DFT results

With DFT-r2SCAN, we obtain for the (210) face of La3BeCN2 (P4/mmm) a surface energy σ of 0.8 J m-2.

Calculations on the (131) surface of Ti4N5 (P-1) with DFT-r2SCAN yield a surface energy σ of 1.3 J m-2.

Calculations on the (0001) surface of BaCa2H5F (P-62m) with DFT-r2SCAN yield a surface energy σ of 0.5 J m-2.

With r²SCAN+rVV10, we obtain for the (111) face of Na2MgCl4 (Fd-3m) (remark: perhaps lowered by a distortion) a surface energy σ of 0.4 J m-2.